Calculated properties

Formula	Symmetry	Case	Functional	Remark	Result
Ba6SrZr(BO3)6	R-3, rhombohedral	Li at the Sr position	r2SCAN with HSE06 band edges	further charges may be stable	zero phonon line (electron capture at charge 0) 4.36 eV; relaxation energy (electron capture at charge 0) 1.25 eV; mean phonon energy (electron capture at charge 0) 82 meV; classical barrier to nonradiative capture (electron capture at charge 0) 1.94 eV; emission peak if radiative (electron capture at charge 0) 3.11 eV; emission width at 300 K (electron capture at charge 0) 0.78 eV
Y5Sn3	P63/mcm	(10-11) surface, ending in Y over Sn	DFT (r2SCAN)	-	tensile surface stress averaged over directions 0.9 N/m
K2AgSb3O9	Pn-3, cubic	vacancy on the K sublattice	r2SCAN with HSE06 band edges	further charges may be stable	emission width at 300 K (electron capture at charge 0) 0.60 eV
Ba2Cd(HPO4)2(H2PO4)2(0 0 1) surface	P21/c, monoclinic	outermost layer O, subsurface O, Ba (out of BaO) and O, from the bulk band edges	DFT (r2SCAN)	-	electron affinity 1.27 eV
MgO	Fm-3m	N on O's site	hybrid DFT (HSE06)	-	transition level above valence band (+1/0) 1.06 eV; transition level below conduction band (+1/0) 5.48 eV; transition level above valence band (0/-1) 2.47 eV; transition level below conduction band (0/-1) 4.08 eV
ordered Mg0.75Cd0.125Zn0.125O	P4/mmm, tetragonal	vacancy on the Zn sublattice	DD-RSH-CAM	further charges may be stable	transition level above valence band (+2/-1) 0.33 eV; transition level below conduction band (+2/-1) 4.27 eV; transition level above valence band (-1/-2) 0.47 eV; transition level below conduction band (-1/-2) 4.12 eV
Sb1.917Rh0.083Te3	R-3m	random alloy	r2SCAN+rVV10	-	energy of formation -0.14 eV per atom
C6H12N2O6P2Zn2(0 1 1) surface	P21/c, monoclinic	outermost layer a half-occupied layer of C, subsurface ONH3, from the bulk band edges	hybrid DFT (HSE06)	-	ionization potential 6.39 eV
low quartz (silica)	-	C at the O position neighboring interstitial K	hybrid DFT (HSE06)	C_O–K_i(+3) may not be converged; the host may rearrange around C_O–K_i(+3)	binding energy (positive if they attract) (C_O(+2) + K_i(+1) → C_O–K_i(+3)) -1.11 eV
Ti4GaC2(0 2 1) surface	Cmcm, orthorhombic	outermost layer Ga, subsurface Ti and, on the other side, outermost layer Ga, subsurface Ti and Ti	DFT (r2SCAN)	-	mean surface energy 2.65 J/m²; mean tensile surface stress averaged over directions 1.8 N/m
SrCa3Ge2	Pmc21	interstitial Sr	r2SCAN with HSE06 band edges	further charges may be stable	transition level above valence band (+2/+1) 0.79 eV; transition level below conduction band (+2/+1) 0.02 eV; transition level above valence band (+1/0) 0.81 eV; transition level below conduction band (+1/0) 0.01 eV
Mg2Cd3Se5	I-4m2	(1110) surface, ending in Mg2Cd3Se5 over Mg2Cd3Se5	r2SCAN+rVV10	-	outer atoms move out from slab middle (Se) 0.17 Å; outer atoms move out from slab middle (Cd) -0.49 Å; outer atoms move out from slab middle (Mg) -0.46 Å
Ti2MnFe(1 0 0) surface	Fm-3m, cubic	outermost layer MnFe, subsurface 2 Ti	DFT (r2SCAN)	-	work function 3.64 eV
GeSi7	P-43m	Ge and Si on each other's sites, charge: 0	DFT (r2SCAN)	-	energy to exchange two nearby atoms -0.01 eV
CdSiP2 (cadmium silicon phosphide)	I-42d, tetragonal	hole trapped by its own lattice distortion	DFT (r2SCAN)	no self-trapped carrier was found	trapping energy 0.00 eV
CuScHfS4	Imma, orthorhombic	Cu-on-Sc antisite defect	r2SCAN with HSE06 band edges	further charges may be stable	transition level above valence band (-1/-2) 0.86 eV; transition level below conduction band (-1/-2) 0.04 eV
Heusler Ni2NbAl(1 1 0) surface	-	outermost layer Ni2NbAl, subsurface Ni2NbAl	DFT (r2SCAN)	-	tensile surface stress averaged over directions 3.0 N/m
Li2B6O9F2	Cc	Mn on Li's site, site 4a at 0 0.04 0	r2SCAN with HSE06 band edges	-	unpaired electrons (charge +2) 4; unpaired electrons (charge +1) 5; unpaired electrons (charge -1) 5; unpaired electrons (charge -3) 5
AgBS2	I-42d	(103) surface, ending in S over B, from the bulk band edges	hybrid DFT (HSE06)	-	electron affinity 3.66 eV
Ti0.242Sn0.758Se2	P-3m1, trigonal	substitutionally disordered alloy	r2SCAN+rVV10	-	energy of formation -0.62 eV per atom
Ca4Bi2O	I4/mmm, tetragonal	O-on-Bi antisite defect	r2SCAN+rVV10 with HSE06 band edges	-	transition level above valence band (+1/0) 1.06 eV; transition level below conduction band (+1/0) 0.36 eV; transition level above valence band (0/-1) 1.17 eV; transition level below conduction band (0/-1) 0.26 eV
Mg2V3O8	C2/m, monoclinic	-	r2SCAN+U	-	energy of formation -2.64 eV per atom
double perovskite Ba2ScSbO6	-	vacancy on the Sc sublattice	hybrid DFT (HSE06)	further charges may be stable	transition level above valence band (0/-3) 1.14 eV; transition level below conduction band (0/-3) 4.21 eV
Mg4Se3S	Pmn21	N on S's site	r2SCAN+rVV10 with HSE06 band edges	-	unpaired electrons (charge 0) 1; unpaired electrons (charge -1) 0.00